r2SCAN meta-GGA predicts that an O atom (bonded to 3 Ga; 3.06 Å from the defect) at an O vacancy (charge 0; the missing O was bonded to 2 In and 1 Zn; nearest metals Zn at 1.6 Å, In at 1.9 Å, In at 1.9 Å, Ga at 3.3 Å and Zn at 3.6 Å) in a-InGaZnO₄ (cooling rate 3 K/ps) (remark: such values missed their lab check; a learned potential made the glass) has a ¹⁷O quadrupolar coupling constant C_Q of 4.90 MHz and an electric field gradient asymmetry parameter of 0.31.